one Ru adatom on free-standing monolayer 1H-MoS2 with two S vacancies, one per face at the closest possible separation, under 4% biaxial tensile strain by rev-vdW-DF2 on r2SCAN+rVV10 geometries (remark: not checked against measurements; assumes that the spin changes freely; leaving the opening costs more) -> barrier to cross the sheet from its landing position 0.65 eV, through-sheet diffusion barrier from the deepest site 0.96 eV